Within DFT (PBEsol), SrCaAg (space group I4mm) is found to have a volume of 32.4 Å³ per atom.